First-principles data

compound & case & theory & remark & shortest F–Zn bond [Å] & maximum F–Zn bond length [Å] & bond length between surface F and adsorbate Mo [Å] \\
\hline
fluorinated wurtzite ZnO(10-10), with 11.9 F per nm² & surface F atom (bonded to 2 Zn, and to Mo of the adsorbate; 0.1 Å below the adsorbate-free surface's top heavy atom) beside reacted MoO2Cl2 (split into ClMoO2 (on F, O and Zn) and Cl (on Zn)), coverage 0.75 per nm² & r2SCAN+rVV10 & the surface is metastable, as it has a lower form; other products may be lower & 2.05 & 2.16 & 2.25 \\